Computed values

When SrGaAlTeSe3 in #39 is calculated with PBEsol, the electron band mass is 0.30 m₀.
When Mg2Cd2SeS3 in P1 is calculated with rev-vdW-DF2, the electron band mass is 0.18 m₀.
We ran PBEsol+D3(BJ) on LiAuO2 in #63 and found that its electron band mass is 0.82 m₀.
We ran r2SCAN on KCs2F3 in #139 and found that its electron band mass is 0.67 m₀.
We ran PBEsol on Rb2LuScS4 in #164 and found that its electron band mass is 0.69 m₀.
When MgYCuAsP in #8 is calculated with r2SCAN (remark: doubtful: the gap is so narrow that the bands may be inverted), the electron band mass is 0.43 m₀.
When BaCd2O3 in #71 is calculated with r2SCAN, the electron band mass is 0.24 m₀.
When NaGaGeO4 in #82 is calculated with PBEsol, the electron band mass is 0.41 m₀.